gaseous Hdmpd, name: 2,4-dimethyl-1,3-pentadiene | ωB97X-D3(BJ) | sum of Hirshfeld atomic charges in the CH2 group -0.03 e | min. Hirshfeld charge, single C atom (no C–H bond) -0.02 e | highest Hirshfeld (stockholder) charge on any C without a bound H -0.01 e | charge on each CH3 unit by Hirshfeld partitioning 0.03 e | sum of Hirshfeld atomic charges in the CH group -0.03 e
gaseous CH2=C=O⁻, doublet, anion of: ketene | ωB97X-D3(BJ) (remark: the ion is at best metastable) | sum of Hirshfeld atomic charges in the CH2 group -0.42 e | charge from Hirshfeld population analysis on the C atom with no H attached -0.18 e | Hirshfeld atomic charge of O -0.40 e | CH2 group Hirshfeld spin population 0.15 | Hirshfeld spin population of the carbon atom with no attached hydrogen 0.56 | integrated spin density on the O atom (Hirshfeld partitioning) 0.29